Crystal, Space group, Theory, Polycrystalline shear wave velocity [km s⁻¹], θD^el [K]
AlGaGe4Sb2, I-4, DFT-r2SCAN, 2.792, 309.8
ordered In0.5Ga0.5As0.5P0.5, #1, DFT-PBEsol, 2.335, 265.5
V3MoB4, #6, SevenNet-0 (machine-learned potential), 3.910, 617.3
Zr8Ir3Rh3Co2, #8, SevenNet-l3i5 (machine-learned potential), 1.566, 201.5
ordered Hf1.5Ti1.5Al0.75In0.25, #42, PET-OMAD-S (machine-learned potential), 2.442, 306.6
ordered BeHg0.5Zn1.5S3, #5, DFT-PBEsol, 2.859, 361.4
FeCoPd4Ni10, #12, EAM (force field), 2.068, 301.2
Sr2FeRuO6, #225, DFT-r2SCAN, 3.997, 576.1
ordered Mg0.25Hg0.25Zn0.5Te0.25Se0.75, #1, DFT-PBEsol, 1.840, 207.2
FeRu2Sn3, #74, PET-OMat-S (machine-learned potential), 2.692, 331.5
Co9B2CSn3, P-3m1, PET-OMat-S (machine-learned potential), 2.881, 426.4
Nb2Mn3Ge, #194, DFT-r2SCAN, 3.488, 475.5